compound; symmetry; method; result; observed
Ag4ICl3; I-42m; r2SCAN+rVV10 shifted to the HSE06 gap; "ordinary refractive index at 589 nm 2.04; refractive index at 589 nm for light polarized along c 2.05"; -
PdAgF6; P-1; r2SCAN shifted to the HSE06 gap; "refractive index at 589 nm in a direction 46° from the a axis 2.18; index of refraction at 19° to the b-axis for a wavelength of 589 nm 2.22; refractive index approximately perpendicular to (001) at a wavelength of 589 nm 2.33"; -
C22H30CuN4O14S2; P-1; r2SCAN+rVV10 shifted to the HSE06 gap; "refractive index at 589 nm in a direction 35° from the a axis 1.58; index of refraction at 14° to the b-axis for a wavelength of 589 nm 1.74; index of refraction at 589 nm for light polarized 53° from the c-axis 1.75"; -
PrScB2O6; R-3; r2SCAN shifted to the HSE06 gap; "ordinary refractive index at 589 nm 1.83; refractive index at 589 nm for light polarized along c 1.77"; -
Cu2Sr2S3; C2/m; r2SCAN shifted to the HSE06 gap; "index of refraction at 589 nm for light polarized 45° from the c-axis 2.45; refractive index at 589 nm in a direction 30° from the a axis 2.61; refractive index for 589 nm light polarised parallel to the b-axis 2.70"; -
TlRb4Br5; I4/m; r2SCAN+rVV10 shifted to the HSE06 gap; "ordinary refractive index at 589 nm 1.75; refractive index at 589 nm for light polarized along c 1.77"; -
K6Po2O; P-3m1; r2SCAN shifted to the HSE06 gap + SOC; "ordinary refractive index at 589 nm 2.31; refractive index at 589 nm for light polarized along c 2.34"; -
CuSr2F6; Cmce; r2SCAN shifted to the HSE06 gap; "refractive index along the a axis at 589 nm 1.46; refractive index for 589 nm light polarised parallel to the b-axis 1.45; refractive index at 589 nm for light polarized along c 1.45"; -
NpRbCsCl6; P-31c; r2SCAN+rVV10 shifted to the HSE06 gap; "ordinary refractive index at 589 nm 1.68; refractive index at 589 nm for light polarized along c 1.66"; -
Bi2SeSI2; Pm; r2SCAN+rVV10 shifted to the HSE06 gap; "refractive index at 589 nm in a direction 15° from the a axis 3.11; index of refraction at 589 nm for light polarized 12° from the c-axis 3.41; refractive index for 589 nm light polarised parallel to the b-axis 3.51"; -
TbCsSe4; P4/nbm; r2SCAN+rVV10 shifted to the HSE06 gap; "ordinary refractive index at 589 nm 3.05; refractive index at 589 nm for light polarized along c 2.37"; -
LiHF2; R-3m; r2SCAN shifted to the HSE06 gap; "ordinary refractive index at 589 nm 1.33; refractive index at 589 nm for light polarized along c 1.42"; refractive index = 1.408 (at 589 nm, greatest principal value)
Pb3Te2At2; C2/m; r2SCAN+rVV10 shifted to the HSE06 gap; "index of refraction at 589 nm for light polarized 21° from the c-axis 4.21; refractive index at 589 nm in a direction 13° from the a axis 5.13; refractive index for 589 nm light polarised parallel to the b-axis 5.74"; -
Tl2PtTe3O12; R-3m; r2SCAN shifted to the HSE06 gap; "ordinary refractive index at 589 nm 2.19; refractive index at 589 nm for light polarized along c 2.24"; -
PbInPuBr6; P-31c; r2SCAN+rVV10 shifted to the HSE06 gap; "ordinary refractive index at 589 nm 2.05; refractive index at 589 nm for light polarized along c 2.00"; -
CaAgRbCl4; P21/m; r2SCAN+rVV10 shifted to the HSE06 gap; "refractive index for 589 nm light polarised parallel to the b-axis 1.71; index of refraction at 589 nm for light polarized 13° from the c-axis 1.74; refractive index at 589 nm in a direction 20° from the a axis 1.76"; -